We ran DFT-r2SCAN on the (20-1) surface of Sc2InS4 [C2/m] and found that its ionization potential is 5.6 eV.
We ran DFT-r2SCAN on the (010) surface of TbRe4Ge2 [Cmmm] and found that its work function is 3.2 eV.
When a Cs$_2$WOF$_6$(010) slab [Cc] is calculated with DFT-r2SCAN, the surface energy is 0.3 J/m2.
We ran DFT-HSE06 on BeGa$_2$O$_4$ (beryllium gallium oxide) [P2$_1$/m] and found that its calculated least direct gap is 4.84 eV.